According to SevenNet-0 (machine-learned potential), trigonal Ge$_{2}$VPS$_{5}$ (space group P3m1) (remark: doubtful: it includes the strain energy of another functional's geometry) has a formation energy of -0.25 eV per atom.
At the PBEsol level, tetragonal Cd$_{5}$SSe$_{4}$ (space group I-4m2) shows a formation energy of -0.57 eV per atom.
According to r2SCAN+rVV10, tetragonal AuTlTe$_{2}$ (space group I-4m2) (remark: doubtful: it includes the strain energy of another functional's geometry) has a formation energy of -0.02 eV per atom.
At the LDA level, titanium dioxide(B) (space group C2/m) (remark: doubtful: it includes the strain energy of another functional's geometry) shows a formation energy of -3.38 eV per atom. Measurements on TiO2 (rutile, P42/mnm) find a formation enthalpy of -944 kJ/mol (298 K).
According to SCAN, rhombohedral Na$_{2}$TaNbO$_{6}$ (space group R-3) (remark: doubtful: it includes the strain energy of another functional's geometry) has a formation energy of -2.86 eV per atom.
According to MACE-MPA-0 (machine-learned potential), marcasite-type cobalt diantimonide has a formation energy of -0.17 eV per atom. Experimentally, CoSb2 (P21/c) has a formation enthalpy of -54 kJ/mol, or -0.187 eV/atom (298 K).
At the PET-OMat-S (machine-learned potential) level, monoclinic CrTi$_{2}$ZrN$_{4}$ (space group P2/m) shows a formation energy of -1.39 eV per atom.
At the r2SCAN level, trigonal Al$_{3}$As$_{2}$Sb (space group P3m1) shows a formation energy of -0.47 eV per atom.
At the PBE+U level, tetragonal Li$_{2}$FeF$_{4}$ (space group P4$_{1}$22) shows a formation energy of -2.93 eV per atom.
According to LDA, orthorhombic YSc$_{2}$In$_{3}$N$_{6}$ (space group Imm2) (remark: doubtful: it includes the strain energy of another functional's geometry) has a formation energy of -1.12 eV per atom.
At the PBEsol level, orthorhombic InAg$_{3}$O$_{2}$ (space group Pmma) shows a formation energy of -0.17 eV per atom.
At the r2SCAN+D3(BJ) level, monoclinic magnesium metastannate (MgSnO$_{3}$) (space group C2/m) (remark: doubtful: it includes the strain energy of another functional's geometry) shows a formation energy of -2.35 eV per atom.
According to PBEsol, orthorhombic Hf$_{2}$GeO$_{6}$ (space group Immm) (remark: doubtful: it includes the strain energy of another functional's geometry) has a formation energy of -2.65 eV per atom.
At the SevenNet-0 (machine-learned potential) level, rhombohedral CuTiO$_{2}$ (space group R3m) (remark: doubtful: it relaxed to a cell whose proportions differ from the given one's by over 8%) shows a formation energy of -1.78 eV per atom.
According to PBE+D3(BJ), In4SeS3 (space group P-3m1) (P-3m1 order with 0% unlike pairs) has a formation energy of -0.57 eV per atom.
According to PET-OMAD-S (machine-learned potential), SrHfSb2Se2 (space group P4mm) has a formation energy of -0.96 eV per atom.